Calculated properties

PBEsol predicts that Ti2Hf2CN3 in Imm2 (on the lattice of Ti2Nb2CN3) has a phonon-limited resistivity at 300 K of 14.3 μΩ cm.

PBEsol gives V5W3 in Cmmm a phonon-limited resistivity at 300 K of 13.0 μΩ cm.

r2SCAN gives ZrSc4N4 in I4/m a phonon-limited resistivity at 300 K of 27.1 μΩ cm.

r2SCAN gives AgPdPtSi in P4mm a phonon-limited resistivity at 300 K of 8.3 μΩ cm.

r2SCAN gives CuW in P4/mmm a phonon-limited resistivity at 300 K of 15.4 μΩ cm.

r2SCAN gives NiPd2Si6 in P-3m1 a phonon-limited resistivity at 300 K of 24.9 μΩ cm.

PBEsol gives Mo2TiNb in F-43m a phonon-limited resistivity at 300 K of 11.2 μΩ cm.

In experiments on Nb2C (hcp, P63/mmc), the resistivity is 65 μΩ cm (298 K). r2SCAN gives β-Nb2C a phonon-limited resistivity at 300 K of 37.6 μΩ cm.